When rutile MgF2 (under an applied pressure of 10 GPa) is calculated with PW91, the theoretical E_g is 7.79 eV. Experiment gives MgF2 (P42/mnm) at ambient pressure an optical gap of 11.8 eV (single crystal, approximate one-photon absorption edge).